## a-SiO$_2$ slab with 4.1 surface OH per nm², reaction [C3H8Si]H* + RuO4 → [C3H8Si]ORuO2(OH)* at a full inhibitor layer of (dimethylamino)trimethylsilane (bound by SiMe3(NMe2) + H* → SiC3H9* + C2H7N; 2.8 per nm²), 1.45 nm² cell, gas at 10 Pa
transition-state theory on r²SCAN+rVV10 results
remark: not checked against measurements; an unconfirmed saddle; one patch of a glass that a learned potential made; the slab has a lower form; with estimated vibrations
k$_B$ T² d ln k/dT for the reaction from the adsorbed state at 250 °C: 1.18 eV
log10(A / s⁻¹) for the reaction from the adsorbed state at 250 °C: 12.0
log10(k/s⁻¹) from the adsorbed state at 250 °C: 0.6
log10(k$_{rev}$/s⁻¹) at 250 °C: -1.9
log10 of the site-normalized forward reaction rate in s⁻¹ at 250 °C, treating the reaction as irreversible: -7.3